DFT results

Crystal	Space group	Case	Theory	Remark	Result
Al$_{2}$Ga$_{2}$P$_{3}$As (010)	#8	3.9-Å-thick slab	WC	-	ionization potential (IP) 5.65 eV
SiGe$_{7}$	#156	neutral germanium monovacancy (site 3 of 7), supercell size: 72 atoms	DFT-r2SCAN	doubtful	net spin magnetisation per cell 0.250 μ_B; largest local magnetic moment (spin contribution) 0.053 μ_B
NiPtCoFe$_{3}$	#38	-	MACE-MPA-0 (machine-learned potential)	without LO-TO splitting	maximum zone-center phonon frequency (no LO-TO splitting) 224 1/cm
GaInCu$_{2}$S$_{4}$	#82	neutral native sulfur interstitial, supercell size: 32 atoms, reference: pure elements	DFT-PBE	-	formation energy E$_{f}$ 1.90 eV
half-Heusler MgLiP	-	silicon-on-phosphorus substitution, substituted fraction x = 1/16	DFT-r2SCAN	-	unit-cell edge length a 5.996 Å; mean dopant-site bond length (CN = 8) 2.616 Å; per-atom volume change ΔV/V$_{0}$ 0.965 %
ZnMg$_{2}$O$_{3}$	#15	lithium-on-zinc substitution, substituted fraction x = 1/6	DFT-PBE	-	calculated widest gap in the density of states around E$_{F}$ 2.858 eV; calculated E$_{gap}$ (HOMO-LUMO) 0.000 eV
PdPtSi$_{2}$	#26	-	DFT-PBE	-	mean density of states in a window of roughly ±0.2 eV centred on E$_{F}$ 0.275 states/eV per atom
Pt$_{4}$Te$_{7}$S	#143	bismuth-on-tellurium substitution (site 2 of 3), substituted fraction x = 1/21	optB88-vdW	doubtful: it includes the strain energy of another functional's geometry	ΔE$_{sub}$ 0.04 eV
OsRuTi$_{2}$	#225	-	MACE-MPA-0 (machine-learned potential)	-	average volume per atom 14.7 Å³/atom
Li2AuGa	F-43m	Zn substituting for Ga, 1 in 8	DFT (LDA)	-	mean density of states in a window of roughly ±0.4 eV centred on E$_{F}$ 0.299 states/eV per atom
In$_{2}$GeSiO$_{7}$	#8	magnesium-on-indium substitution, 25% Mg-doped	DFT-PBEsol	-	unit-cell edge length a 6.511 Å; cell parameter along the b axis 8.756 Å; unit cell dimension c 4.854 Å; mean dopant-site bond length (CN = 6) 2.119 Å; per-atom volume change ΔV/V$_{0}$ -1.372 %
monoclinic silver orthovanadate	-	-	PW91	-	formation energy per atom -1.20 eV/atom
Ta2Si	I4/mcm	(101) surface, 5.9 Å film	DFT-PBE	-	mean density of states in a window of roughly ±0.2 eV centred on E$_{F}$ 0.900 states/eV per atom
2-manganese tetraphosphide (010)	#2	21.7-Å-thick slab	DFT-PBE	doubtful	workfunction 5.13 eV
ZrMoN2	P-6m2	-	DFT-PBE	-	mean density of states in a window of roughly ±0.4 eV centred on E$_{F}$ 0.403 states/eV per atom
RbCs$_{5}$Cl$_{6}$	#164	-	r²SCAN+D4	-	calculated widest gap in the density of states around E$_{F}$ 5.619 eV; calculated E$_{gap}$ (HOMO-LUMO) 5.619 eV